Computed values

* clean GaAs(001) β2(2×4), reaction Ga(C2H5)3(g) → Ga(C2H5)2* + C2H5* (dissociative adsorption; Ga(C2H5)2 goes to the As atom and C2H5 to the Ga atom) at a threefold atom at the trench's edge and the dimer atom that it bears (bare Ga and bare As), 2.55 nm² surface cell: r²SCAN+rVV10 length of the new Ga-As bond in the product 2.43 Å, length of the new C-Ga bond in the product 1.98 Å